BSbO4 (I41/amd) by r2SCAN => lattice constant a 6.235 Å, lattice constant c 5.546 Å
ordered Cd₀.₈Hg₀.₂Te(112̄0) surface (#160), d_slab = 9.2 Å by PBEsol => ionization energy 5.2 eV
Y₃Al₂InN₆ (#156) by PBE => mean electron effective mass 0.23 m_e
BiTaS₄ (#187), lead on the bismuth site (PbBi), 1 in every 4 substituted by optB88-vdW (remark: doubtful: it includes the strain energy of another functional's geometry) => substitution energy 0.2 eV